{"compound": "La2ZrPd9", "space_group": "P4/mmm", "method": "r²SCAN", "plasma frequency [eV]": 3.85, "rms Fermi velocity [×10⁵ m/s]": 6.69, "resistivity times mean free path [×10⁻¹⁶ Ω m²]": 24.5, "lowest plasma frequency [eV]": 3.77, "highest plasma frequency [eV]": 4.00, "resistivity times mean free path along best axis [×10⁻¹⁶ Ω m²]": 23.5}